Computed values

According to transition-state theory on RPBE, a single Mo adatom on Ti(0001) under 3% of biaxial compression (remark: not checked against measurements; probably depends on the cell's size; functionals disagree on its spin; the clean slab's structure differs between functionals; the prefactor is assumed, and may be tenfold off) has a single-path hopping rate in the most favourable direction at 25 °C of 1.3e+10 s⁻¹, a single-path hopping rate in the most favourable direction at 100 °C of 5.7e+10 s⁻¹ and a single-path hopping rate in the most favourable direction at 250 °C of 3.3e+11 s⁻¹.
According to transition-state theory on RPBE with r²SCAN+rVV10's prefactor, a single Fe adatom on Os(0001) (remark: the same calculation in r2SCAN+rVV10 missed its lab check on barriers) has a single-path hopping rate in the most favourable direction at 25 °C of 4.2e+07 s⁻¹, a single-path hopping rate in the most favourable direction at 100 °C of 4e+08 s⁻¹, a single-path hopping rate in the most favourable direction at 250 °C of 5.2e+09 s⁻¹ and a single-path hopping rate in the most favourable direction at 400 °C of 2.1e+10 s⁻¹.
According to transition-state theory on HSE06//r²SCAN+rVV10, a single iridium adatom supported on monolayer HfS2 in the 1T phase (remark: the same calculation in r2SCAN+rVV10 missed its lab check on barriers; the prefactor is assumed, and may be tenfold off) has a single-path hopping rate in the most favourable direction at 25 °C of 58000 s⁻¹, a single-path hopping rate in the most favourable direction at 100 °C of 3e+06 s⁻¹, a single-path hopping rate in the most favourable direction at 250 °C of 2.9e+08 s⁻¹ and a single-path hopping rate in the most favourable direction at 400 °C of 3.9e+09 s⁻¹.
At the transition-state theory on rev-vdW-DF2 with r²SCAN+rVV10's prefactor level, an isolated Sn adatom on the bare TaC(100) surface (remark: the same calculation in r2SCAN+rVV10 missed its lab check on barriers) shows a single-path hopping rate in the most favourable direction at 25 °C of 580 s⁻¹, a single-path hopping rate in the most favourable direction at 100 °C of 43000 s⁻¹, a single-path hopping rate in the most favourable direction at 250 °C of 5.8e+06 s⁻¹ and a single-path hopping rate in the most favourable direction at 400 °C of 8.9e+07 s⁻¹.
At the transition-state theory on rev-vdW-DF2 level, Au₁ on 1.5% biaxially strained (tensile) monolayer WSe2 (remark: the same calculation in r2SCAN+rVV10 missed its lab check on barriers; the prefactor is assumed, and may be tenfold off; only a scale, as the barrier is under 3 kT) shows a single-path hopping rate in the most favourable direction at 25 °C of 1e+12 s⁻¹, a single-path hopping rate in the most favourable direction at 100 °C of 1.8e+12 s⁻¹, a single-path hopping rate in the most favourable direction at 250 °C of 3.8e+12 s⁻¹ and a single-path hopping rate in the most favourable direction at 400 °C of 6.2e+12 s⁻¹.
According to transition-state theory on PBEsol with r²SCAN+rVV10's prefactor, a lone Co ad-atom on Ag(100) (remark: the same calculation in r2SCAN+rVV10 missed its lab check on barriers) has a single-path hopping rate in the most favourable direction at 25 °C of 0.035 s⁻¹, a single-path hopping rate in the most favourable direction at 100 °C of 23 s⁻¹, a single-path hopping rate in the most favourable direction at 250 °C of 37000 s⁻¹ and a single-path hopping rate in the most favourable direction at 400 °C of 2.2e+06 s⁻¹.
According to transition-state theory on RPBE with r²SCAN+rVV10's prefactor, a lone Ga ad-atom on Al(111) (remark: the same calculation in r2SCAN+rVV10 missed its lab check on barriers; only a scale, as the barrier is under 3 kT) has a single-path hopping rate in the most favourable direction at 25 °C of 3.6e+11 s⁻¹, a single-path hopping rate in the most favourable direction at 100 °C of 5e+11 s⁻¹, a single-path hopping rate in the most favourable direction at 250 °C of 7.4e+11 s⁻¹ and a single-path hopping rate in the most favourable direction at 400 °C of 9.2e+11 s⁻¹.
According to transition-state theory on PBEsol, a single Co adatom on two layers of pseudomorphic Ag on Pt(111) (remark: not checked against measurements; the added element's arrangement is assumed; only a scale, as the barrier is under 3 kT) has a single-path hopping rate in the most favourable direction at 25 °C of 2.5e+11 s⁻¹, a single-path hopping rate in the most favourable direction at 100 °C of 3.9e+11 s⁻¹, a single-path hopping rate in the most favourable direction at 250 °C of 6.4e+11 s⁻¹ and a single-path hopping rate in the most favourable direction at 400 °C of 8.4e+11 s⁻¹.
According to transition-state theory on RPBE, a single W adatom on Cu(111) covered by one pseudomorphic Ir layer (remark: not checked against measurements; the adatom is metastable, as it's lower once it enters or rearranges the surface; the adatom is partly embedded, or the surface buckles under it; the added element's arrangement is assumed; the prefactor is assumed, and may be tenfold off) has a single-path hopping rate in the most favourable direction at 25 °C of 8600 s⁻¹, a single-path hopping rate in the most favourable direction at 100 °C of 650000 s⁻¹, a single-path hopping rate in the most favourable direction at 250 °C of 9.8e+07 s⁻¹ and a single-path hopping rate in the most favourable direction at 400 °C of 1.7e+09 s⁻¹.
At the transition-state theory on RPBE level, a lone Al ad-atom on Ni(100) (remark: the same calculation in r2SCAN+rVV10 missed its lab check on barriers) shows a single-path hopping rate in the most favourable direction at 25 °C of 270 s⁻¹, a single-path hopping rate in the most favourable direction at 100 °C of 33000 s⁻¹, a single-path hopping rate in the most favourable direction at 250 °C of 8.2e+06 s⁻¹ and a single-path hopping rate in the most favourable direction at 400 °C of 1.7e+08 s⁻¹.
At the transition-state theory on PBEsol with r²SCAN+rVV10's prefactor level, a single Mn atom adsorbed on the Au(111) surface at a biaxial tensile strain of 3% (remark: not checked against measurements; only a scale, as the barrier is under 3 kT) shows a single-path hopping rate in the most favourable direction at 100 °C of 2.6e+11 s⁻¹, a single-path hopping rate in the most favourable direction at 250 °C of 5.2e+11 s⁻¹ and a single-path hopping rate in the most favourable direction at 400 °C of 7.7e+11 s⁻¹.
At the transition-state theory on rev-vdW-DF2 with r²SCAN+rVV10's prefactor level, the Mn monomer on monolayer MoTe2 (remark: the same calculation in r2SCAN+rVV10 missed its lab check on barriers; a closer site of lower spin may have been missed) shows a single-path hopping rate in the most favourable direction at 25 °C of 3e+09 s⁻¹, a single-path hopping rate in the most favourable direction at 100 °C of 1.3e+10 s⁻¹, a single-path hopping rate in the most favourable direction at 250 °C of 7e+10 s⁻¹ and a single-path hopping rate in the most favourable direction at 400 °C of 1.8e+11 s⁻¹.